Computed values

1. corundum (alumina), interstitial Cu (Cu_{i}), charge +1, atom: Cu with 6 O at 2.06 Å and 2 Al at 2.18 to 2.19 Å, part of the defect: PBEsol ΔSCF on r2SCAN geometries (remark: such values missed their lab check, which had only other elements) Cu 2p XPS chemical shift vs. Cu on the Al site (q = -2) 2.71 eV
2. alpha-quartz silica, defect pair of interstitial Cu and a C substitutional on Si (Cu_{i}–C_{Si}), charge +1, atom: Cu with 4 O at 2.06 to 2.14 Å and 1 C at 2.66 Å, part of the defect: HSE06 ΔSCF on r2SCAN geometries (remark: such values missed their lab check, which had only other elements) Cu 2p XPS chemical shift vs. interstitial Cu (q = +1) -0.48 eV
3. c-silicon, defect pair of interstitial Cu and Al at a substitutional site (Cu_{i}–Al_{Si}), charge 0, atom: Cu with 1 Al at 2.37 Å and 9 Si at 2.48 to 2.85 Å, part of the defect: r2SCAN ΔSCF (remark: such values missed their lab check, which had only other elements; one k-point can split like atoms by about 0.3 eV) Cu 2p XPS chemical shift vs. interstitial Cu (q = +1) -0.56 eV, initial-state Cu 2p binding-energy shift with respect to the Cu interstitial with charge +1 -0.56 eV, final-state component of the Cu 2p CLS (vs. Cu_i with q = +1) 0.00 eV
4. cuprous oxide in #224, defect pair of an O vacancy and a N substitutional on O (V_{O}–N_{O}), charge -1, atom: Cu with 1 O at 1.95 Å and 3 Cu at 2.44 Å, 1.4 Å from the defect: r2SCAN ΔSCF (remark: such values missed their lab check, which had only other elements) Cu 2p core-level shift relative to the perfect crystal -0.57 eV, initial-state component of the copper 2p XPS chemical shift, referenced to the defect-free host -0.62 eV, core-hole screening component of the copper 2p XPS chemical shift vs. the defect-free crystal 0.05 eV